bare In0.5Ga0.5As(110) slab, etch step *Ga + *AsH2 + HCl(g) → *Ga-Cl + AsH3(g) (HCl turning AsH2 into AsH3, with its Cl going to Ga; once the site has reacted with 2 HCl), periodic slab with a lateral area of 1.46 nm² by RPBE//r²SCAN+rVV10 (remark: not checked against measurements; other bonds change too; the alloy is an ordered stand-in) => reaction energy E_rxn (separated reactants to separated products, best of the sites sampled) -1.14 eV
one Ca atom on suspended single-layer 1H-MoTe2 containing one Mo vacancy by RPBE on r²SCAN+rVV10 geometries (remark: the same calculation in r2SCAN+rVV10 missed its lab check) => depth of the deepest binding site below the free-atom energy (positive if bound) 4.04 eV, E_TS (through-sheet penetration, free atom = 0) -1.60 eV, energy of the most strongly bound site measured from the adatom state on the pristine sheet -3.58 eV, relative energy of the pass-through transition state (zero: adatom on pristine sheet) -1.14 eV
baddeleyite-type HfO2, Mg_Hf-Li_i pair, charge state -1 by r²SCAN => Q_Hf (Bader, single atom at r = 3.8 Å from the defect centre) 2.62 e, Q_Hf (Bader, single atom at r = 4.1 Å from the defect centre) 2.64 e
rs-AlN with 8.33 cation% Fe, zero external stress, random alloy modelled by one Al44Fe4N48 SQS by DFT-LDA (remark: not checked against measurements; an electronic state is unsure) => a lattice parameter 4.003 angstrom
SiH2I2 on the Si-terminated RhSi(011) surface (MnP type, axes b < a < c) with a precoverage of 12.6 Si per nm², simulation cell of 1.58 nm² in the surface plane by rev-vdW-DF2 (remark: this method missed its lab check on clean surfaces; an adsorbed state may be short-lived; it may split as it lands; the search may have missed a lower arrangement of the layer; it binds differently on the clean surface) => adsorption energy difference from the bare surface (positive if weaker) 0.13 eV
near-interface O vacancy in interface model 2 of GeO2 on Ge(001), 1.5 Å into the Ge from interface 1, total charge +1, reaction: Ge-H-Ge → Ge-Ge + H on a nearby anion by HSE06 + transition-state theory with a kT/h prefactor (remark: one path at one site in one model; not checked against measurements) => log10 of the zero-point-energy-corrected forward reaction frequency in Hz (s⁻¹) at 125 °C 2.9, log10 of the zero-point-energy-corrected forward reaction frequency in Hz (s⁻¹) at 400 °C 7.2
amorphous form of InGaZnO4, O atom (neighbours Ga at 1.85 Å (which has 4 O), Zn at 1.91 Å (4 O), In at 2.16 Å (5 O); 1.68 Å from the defect) at an O vacancy (charge +2; the missing O was bonded to 1 In, 1 Ga and 2 Zn; nearest metals Zn at 1.9 Å, Ga at 2.0 Å, Zn at 2.4 Å, In at 2.5 Å and Ga at 3.2 Å) by r²SCAN (remark: such values missed their lab check; a learned potential made the glass) => ¹⁷O quadrupole coupling constant (C_Q) 4.27 MHz, EFG tensor asymmetry 0.71
BaSnO3 in #221, brittle cleavage parallel to the (100) crystallographic plane, cubic perovskite, d = 2.07 Å between the separated layers, one face terminated by Ba and O, the other by Sn and O by r²SCAN => cohesive stress at a rigid separation of 1.05 Å 11.6 GPa, cohesive stress at a rigid separation of 1.4 Å 7.49 GPa, cohesive stress at a rigid separation of 1.9 Å 3.97 GPa, cohesive stress at a rigid separation of 2.6 Å 1.60 GPa, cohesive stress at a rigid separation of 3.6 Å 0.33 GPa
the aqueous oxidation of the Si-H bond of Si(SiH3)2(OH)-H (a cluster model of silicon) by H2SO5, 3 further explicit waters, etchant at 1 mol/L, its parts already together, multistep oxidation by ωB97M-V/SMD//B3LYP-D4 (remark: this method missed its lab check; the change with temperature is unreliable) => Gibbs free energy barrier at 80 °C (largest rise from the reactants or any preceding minimum) 129.4 kJ/mol, log10 of the per-bond transition state theory rate in s⁻¹ at 80 °C with 1 M preformed etchant complex -6.3, Gibbs free energy barrier at 130 °C (largest rise from the reactants or any preceding minimum) 138.5 kJ/mol, log10 of the per-bond transition state theory rate in s⁻¹ at 130 °C with 1 M preformed etchant complex -5.0
GaP, V_P, net spin moment: 1 μB for charge -2, 0 μB for charge -3 by HISS (remark: one charge is never the lowest (negative U); the same atoms are lower as another defect; one vibration describes it poorly; such values missed their lab check) => electron–phonon coupling strength (Huang–Rhys factor) in charge state -2, from the geometry of charge state -3 24, effective phonon energy ħΩ in charge state -2, along the -2/-3 configuration coordinate 12 meV, electron–phonon coupling strength (Huang–Rhys factor) in charge state -3, from the geometry of charge state -2 120, effective phonon energy ħΩ in charge state -3, along the -2/-3 configuration coordinate 11 meV
amorphous In-Ga-Zn oxide (In:Ga:Zn = 1:2:1), In atom (bonded to 5 O; 2.63 Å from the defect) at interstitial H (charge +1; as a hydroxyl; nearest metals In at 2.6 Å, Zn at 2.7 Å, In at 2.8 Å, Zn at 2.9 Å and In at 3.0 Å) by r²SCAN (remark: not checked against measurements; a learned potential made the glass; without the cell's charged background, about 0.2 eV higher per unit of positive charge; with the core hole its sign may differ) => initial-state In 1s core-level binding energy shift relative to the In average in the defect-free film 0.36 eV, initial-state indium 1s core-electron binding energy minus that of the same atom without the defect 0.28 eV
SiO2(101) (α-cristobalite, 4.9 single silanols/nm²), band of the O-H stretch of weakly hydrogen-bonded OH bonded to Hf and Si (one mode per cell) at the reacting site after the step Ga-O-H* + HfCl4 → Ga-O-HfCl3* + HCl (earlier: GaMe3 binds at O-H and loses Me as CH4, then H2O replaces the grafted group's Me with OH, releasing CH4 (twice)), lateral cell size 1.6 nm² by GGA-PBEsol (remark: not checked against measurements; another conformer than in r2SCAN+rVV10; the product may have lower forms; rough, from few k-points) => integrated IR absorption intensity per cell, summed over both in-plane polarisations 330 km/mol
4H-SiC, Al_Si-O_C pair, lowest-energy configuration for each charge state by r²SCAN (remark: not checked against measurements) => minimum principal component of the elastic dipole tensor for q = 0 (positive = expansive) 1.2 eV, intermediate principal elastic dipole component, charge 0 (sign convention: positive = expansive) 2.1 eV, P_1 in the 0 charge state (elastic dipole principal values ordered P_1 ≥ P_2 ≥ P_3, positive for dilatation of the crystal) 15.2 eV
shorted metal-ferroelectric-metal structure of Pca2_1 Hf0.5Zr0.5O2(001) with O-terminated RuO2(100) as top and bottom electrodes, 8 cation planes thick, ordered alloy, rutile RuO2 strained to fit the film, abrupt single-domain model, polarization counted from cubic fluorite, with 1/2 O added for each outermost cation at its top interface, polarized toward the top interface by LDA on r²SCAN+rVV10 geometries (remark: the same calculation in HSE06 missed its lab check) => n-type SBH (polarization away from the interface) 3.09 eV, electron injection barrier at the electrode to which the polarization points 3.52 eV, p-type Schottky barrier with polarisation pointing away from the interface 0.94 eV, hole injection barrier at the electrode to which the polarization points 0.50 eV
H-terminated Si(001)-(2×1) except at the reaction site, reaction SiH3Cl(g) → SiH2Cl* + H* (dissociative adsorption) at neighbouring atoms of two dimers in one row (bare Si and bare Si), 2.36 nm² slab cell by rev-vdW-DF2//r²SCAN+rVV10 (remark: r2SCAN+rVV10 missed its lab check on barriers; a barrierless path may exist) => activation barrier relative to the adsorbed state -0.07 eV, E_TS − E(separated reactants) -0.48 eV, E_a,rev 2.03 eV, overall reaction barrier, maximum energy rise from any state to a subsequent state 0.00 eV
Zn at the Ta-terminated Cu(111)/B1-TaN(111) coincidence interface, 0.72 nm² of interface per solute atom, surface cell ratio 13:9, relative rotation 13.9°, residual TaN strain -2.3% / -2.3% by r²SCAN (remark: this method missed its lab check; an idealized interface, with no sites tried inside the TaN; the partner has distorted; the conductor would break within itself first) => Rice-Wang change in work of separation per solute atom, solute on the TaN fracture surface (negative if embrittling) -0.21 eV, segregation-induced change in W_sep per unit area (solute staying on the TaN fracture surface) -0.05 J m-2